DFT results

| Formula | Symmetry | Case | Method | Result |
|---|---|---|---|---|
| KLiS | P-6m2 | - | r2SCAN meta-GGA | a-axis length 4.145 Å; lattice parameter c 4.620 Å; D_calc 1.887 g cm⁻³; average nearest-neighbor distance 2.704 Å |
| hexagonal VFeP | P6_3/mmc | - | PBEsol+DMFT | largest screened d-shell local moment in the paramagnetic phase 0.294 μB; largest instantaneous d-shell magnetic moment 1.817 μB; quasiparticle mass renormalization 1.379 |
| tetragonal TiNiPd2 | P4/mmm | at 3 GPa | r2SCAN meta-GGA | lowest zone-centre optic mode frequency (negative when imaginary) 134.2 cm^-1 |
| In2GaAlAs3P | Cm | -2% biaxial strain in the (001) plane | r²SCAN+SOC | V/N 24 Å3/atom |